amorphous InGaZnO4 quenched at 270 K/ps, Zn atom (neighbours O at 1.93, 1.93, 1.96 and 2.12 Å; nearest metal In at 2.86 Å), quenched structure 6, no defects by HSE06 ΔSCF on r2SCAN geometries (remark: not checked against measurements; a learned potential made the glass) → core-level Zn 2p binding-energy shift (relative to its element's mean in the defect-free film) -0.24 eV
amorphous indium gallium zinc oxide with an atomic ratio of In:Ga:Zn = 2:1:3, Zn atom (neighbours O at 1.90, 1.98 and 2.15 Å; H at 1.62 Å; nearest metal Ga at 2.63 Å; 1.62 Å from the defect) at an O vacancy holding one H (charge -1; as H on metal; the missing O was bonded to 2 In, 1 Ga and 1 Zn; nearest metals In at 2.1 Å, Zn at 2.1 Å, Ga at 2.1 Å, In at 2.2 Å and Zn at 3.3 Å) by LAK ΔSCF on r2SCAN geometries (remark: not checked against measurements; a learned potential made the glass; metals trap two of the electrons, and in HSE06 such forms are almost never as stable as charge +1; includes a lasting rearrangement of the glass; without the cell's charged background, about 0.2 eV higher per unit of positive charge) → core-level Zn 2p binding-energy shift (relative to its element's mean in the defect-free film) 0.61 eV